compound & system & method & remark & net Rh GPC at 200 °C [atoms/nm²] & net Rh GPC at 300 °C [atoms/nm²] & net Rh GPC at 400 °C [atoms/nm²] \\
\hline
Rh(acac)3/B$_{2}$H$_{6}$ thermal ALD process for Rh on Rh(211) & doses: 10 Pa for 2 s then 100 Pa for 10 s, with 5 s purges, acac: acetylacetonate & a mean-field microkinetic model on RPBE//rev-vdW-DF2 (worse than guessing on published processes) & this model missed its lab check; every site acts as a step edge in the model; the model has no sink for the precursor's carbon, so any that stays limits growth; saturation is unsure, as dense layers rebuild the surface; no growth of Rh, with solid B favoured; that may be false, as this functional puts deposition too far uphill & 0.00 & 0.00 & 0.00 \\